Simulation summary

wurtzite AlN co-doped with Zn (12.5% of cation sites) and Zr (12.5% of cation sites), zero external stress, random alloy modelled by one Al36Zn6Zr6N48 SQS | PBEsol | static dielectric constant perpendicular to c at fixed strain 10.04 | static dielectric constant parallel to c at constant strain, ε_∥^S 15.05
wurtzite AlN co-doped with Mg (25% of cation sites) and Sn (25% of cation sites), zero external stress, random alloy modelled by one Al24Mg12Sn12N48 SQS | r²SCAN | static dielectric constant perpendicular to c at fixed strain 9.18 | static dielectric constant parallel to c at constant strain, ε_∥^S 10.81
wurtzite AlN co-doped with Zn (16.7% of cation sites) and Zr (16.7% of cation sites), (0001) film, -1% epitaxial strain, one Al32Zn8Zr8N48 SQS supercell | LDA (remark: not checked against measurements) | static dielectric constant perpendicular to c at fixed strain 10.41 | static dielectric constant parallel to c at constant strain, ε_∥^S 13.99
wurtzite GaN doped with 41.7% La on the cation sites, zero external stress, random alloy modelled by one Ga28La20N48 SQS | LDA (remark: not checked against measurements) | static dielectric constant perpendicular to c at fixed strain 21.16 | static dielectric constant parallel to c at constant strain, ε_∥^S 23.45